{"formula": "Ir2HfAl", "sg": "I4/mmm", "xc": "DFT (r2SCAN)", "imaginary part of the interband dielectric function at 0.5 eV": 0.68, "imaginary part of the interband dielectric function at 0.75 eV": 3.5, "imaginary part of the interband dielectric function at 1 eV": 5.9, "imaginary part of the interband dielectric function at 1.25 eV": 8.1, "imaginary part of the interband dielectric function at 1.5 eV": 9.7, "imaginary part of the interband dielectric function at 2 eV": 11}
{"formula": "Y2ScPt9", "sg": "P4/mmm", "xc": "DFT (r2SCAN)", "imaginary part of the interband dielectric function at 0.5 eV": 18, "imaginary part of the interband dielectric function at 0.75 eV": 17, "imaginary part of the interband dielectric function at 1 eV": 15, "imaginary part of the interband dielectric function at 1.25 eV": 25, "imaginary part of the interband dielectric function at 1.5 eV": 17, "imaginary part of the interband dielectric function at 2 eV": 24}
{"formula": "In3Mg8Pd2", "sg": "Cmmm, #65", "xc": "DFT (r2SCAN)", "imaginary part of the interband dielectric function at 0.5 eV": 92, "imaginary part of the interband dielectric function at 0.75 eV": 73, "imaginary part of the interband dielectric function at 1 eV": 51, "imaginary part of the interband dielectric function at 1.25 eV": 33, "imaginary part of the interband dielectric function at 1.5 eV": 23, "imaginary part of the interband dielectric function at 2 eV": 18}
{"formula": "C4Nb3Sc", "sg": "Cmmm, #65", "xc": "DFT (r2SCAN)", "imaginary part of the interband dielectric function at 0.5 eV": 62, "imaginary part of the interband dielectric function at 0.75 eV": 20, "imaginary part of the interband dielectric function at 1 eV": 12, "imaginary part of the interband dielectric function at 1.25 eV": 9.5, "imaginary part of the interband dielectric function at 1.5 eV": 7.9, "imaginary part of the interband dielectric function at 2 eV": 8.6}
{"formula": "GePt5Sc6", "sg": "P2/m, #10", "xc": "DFT (r2SCAN)", "imaginary part of the interband dielectric function at 0.5 eV": 103, "imaginary part of the interband dielectric function at 0.75 eV": 49, "imaginary part of the interband dielectric function at 1 eV": 29, "imaginary part of the interband dielectric function at 1.25 eV": 17, "imaginary part of the interband dielectric function at 1.5 eV": 12, "imaginary part of the interband dielectric function at 2 eV": 8.2}
{"formula": "In6Rh4Y", "sg": "I-42m, #121", "xc": "DFT (r2SCAN)", "imaginary part of the interband dielectric function at 3 eV": 12, "imaginary part of the interband dielectric function at 5 eV": 6.9}
{"formula": "Gd2IrO2OsP2", "sg": "P-4m2, #115", "xc": "DFT (r2SCAN)", "imaginary part of the interband dielectric function at 3 eV": 8.4, "imaginary part of the interband dielectric function at 5 eV": 5.1}
{"formula": "Ca2Pd3Sn2", "sg": "C2/m, #12", "xc": "DFT (r2SCAN)", "imaginary part of the interband dielectric function at 0.5 eV": 57, "imaginary part of the interband dielectric function at 0.75 eV": 49, "imaginary part of the interband dielectric function at 1 eV": 31, "imaginary part of the interband dielectric function at 1.25 eV": 26, "imaginary part of the interband dielectric function at 1.5 eV": 20, "imaginary part of the interband dielectric function at 2 eV": 12}